DFT results

Q: What does r2SCAN meta-GGA give for Cs2VTe2Se (space group No. 12)?
A: The mean spins by Hirshfeld partitioning (V) is 0.57 μB.

Q: What does r2SCAN meta-GGA give for Y12Co6Si (space group No. 204)?
A: The mean spins by Hirshfeld partitioning (Co) is 0.81 μB.

Task: estimate the r2SCAN meta-GGA result for La3Fe (space group No. 62).
Answer: mean spins by Hirshfeld partitioning (Fe) 1.75 μB

Task: estimate the r2SCAN meta-GGA result for TiCoCu (space group Cmcm).
Answer: mean spins by Hirshfeld partitioning (Co) 0.96 μB

Task: estimate the r2SCAN meta-GGA result for Zr2Ta3Fe (space group R-3m).
Answer: mean spins by Hirshfeld partitioning (Fe) 1.52 μB

Q: What does r2SCAN meta-GGA give for Ta2Nb3Fe (space group No. 65)?
A: The mean spins by Hirshfeld partitioning (Fe) is 1.88 μB.

Q: What does r2SCAN meta-GGA give for MnRu3 (space group No. 194)?
A: The mean spins by Hirshfeld partitioning (Mn) is 3.17 μB.

Q: What does r2SCAN meta-GGA give for Sc3Co2Cu (space group No. 123)?
A: The mean spins by Hirshfeld partitioning (Co) is 1.11 μB.

Q: What does r2SCAN meta-GGA give for Sc12Co6Rh (space group No. 204)?
A: The mean spins by Hirshfeld partitioning (Co) is 0.68 μB.

Task: estimate the r2SCAN meta-GGA result for Zr3TiZn4 (space group No. 123) (remark: The state that began with all its spins parallel has lost its moments, and lies 1.2 meV per spin above this order in r2SCAN, which is far less than parallel spins do in the model. So its spins don't follow the model, and none of these values can be relied on).
Answer: mean spins by Hirshfeld partitioning (Ti) 0.44 μB

Task: estimate the r2SCAN meta-GGA result for Ti3FeAl3Si2 (space group No. 189).
Answer: mean spins by Hirshfeld partitioning (Fe) 1.14 μB

Q: What does r2SCAN meta-GGA give for La12Co6Al (space group No. 204)?
A: The mean spins by Hirshfeld partitioning (Co) is 0.84 μB.

Task: estimate the r2SCAN meta-GGA result for Y2CoCu (space group No. 38).
Answer: mean spins by Hirshfeld partitioning (Co) 1.25 μB

Q: What does r2SCAN meta-GGA give for Y2CoSb (space group No. 11)?
A: The mean spins by Hirshfeld partitioning (Co) is 1.43 μB.

Q: What does r2SCAN meta-GGA give for Zr2FeIn (space group No. 123)?
A: The mean spins by Hirshfeld partitioning (Fe) is 1.88 μB.

Q: What does r2SCAN meta-GGA give for MgCrRu2 (space group No. 123)?
A: The mean spins by Hirshfeld partitioning (Cr) is 1.19 μB.

Task: estimate the r2SCAN meta-GGA result for Hf2Fe (space group No. 140).
Answer: mean spins by Hirshfeld partitioning (Fe) 1.06 μB

Task: estimate the r2SCAN meta-GGA result for MnSiB (space group No. 11) (remark: The state that began with all its spins parallel has lost its moments, and lies 3.5 meV per spin above this order in r2SCAN, which is far less than parallel spins do in the model. So its spins don't follow the model, and none of these values can be relied on).
Answer: mean spins by Hirshfeld partitioning (Mn) 0.64 μB

Q: What does r2SCAN meta-GGA give for Sc2ZrFe (space group Imm2)?
A: The mean spins by Hirshfeld partitioning (Fe) is 1.40 μB.